When AgInGa5 in P4/mmm (+1.2% (110) biaxial strain) is calculated with HSE06, the DOS within ~0.2 eV of EF is 0.256 states/eV per atom and the direction-averaged in-plane stress σip (positive for tension) is 0.433 GPa. We ran r2SCAN+rVV10 on NiTa2Cl12 in P-1 (-1.2% [100] uniaxial strain) (remark: doubtful) and found that its harmonic average of the effective mass of holes over crystal directions is 3.709 m_0.